Calculated properties

compound	space group	method	calculated band gap [eV]
F2 Mg1 S1 Sr1	P4mm	HSE	4.6
Fe1 Li4 N2	P1̄	HSE	1.5
N1 Nb3 Pt2	P4₁32	r²SCAN	0.0
Ba1 Mn1 O8 S2	P321	HSE	6.4
C₈H₁₂N₂O₆	P2₁/c	HSE	5.1
Fe1 O6 Ru2	P4₂/mnm	HSE	0.3
CoPO₃F·3H₂O	P1̄	HSE	4.7
As1 Te6 Ti2	C2/m	r2SCAN+rVV10	0.0
Ag1 B1 Pd3	Pm3̄m	r²SCAN	0.0
Hf1 Mg1 Se3	Cmc2₁	HSE	2.0
KLuGeS3	P21/m	HSE	1.7
Fe1 O6 Sn2 Zn1	P1	HSE	1.1
Br2 Cl1 Sc2	C2/m	r2SCAN+rVV10	0.8
Mo1 N1 Na5 O4	Cmcm	HSE	4.1
Cs6CdS4	P63mc	r2SCAN+rVV10	2.1
F1 S1 Sb1	Pnma	r2SCAN+rVV10	1.6
F8 Mg1 Sb2	C2/m	HSE	5.3
rhodochrosite (MnCO3)	R-3c	HSE	5.4
Pd5Au2Te	I4/mmm	HSE	0.0
Al1 Cr3 V1	Cm	HSE	0.0
B6 Ba7 Cr1 O18	P1̄	HSE	1.9
Nb1 Se4 Ta1	C2/m	HSE	0.0
Al7 V3	C2/m	r²SCAN	0.0
Cu1 I1 O2 Sr2	R3̄m	HSE	4.1